First-principles data

Compound & Space group & Theory & Calculated smallest direct gap [eV] & Median energy of the optical transitions [eV] & experiment \\
\hline
BeO & P42/mnm & DD-RSH-CAM & 11.45 & 18.76 & BeO (P63mc): band gap = 10.59 eV (ground-state structure, not zinc-blende) \\